compound	system	theory	Wiberg bond index of the Si–N bond to the leaving group	IAO net charge q(Si) of the central atom [e]	leaving N atom charge (IAO) [e]	Wiberg bond order (WBO) of the new silicon–fluorine bond
third intermediate in the aqueous cleavage of the Si-N bond of Si(NHSiH3)2(NH2)-NHSiH3 (a cluster model of silicon nitride) by HF2⁻	3 further explicit waters, etchant at 1 mol/L, associative path; at this point: adduct	ωB97M-V/SMD//B3LYP-D4	0.41	1.74	-0.95	0.45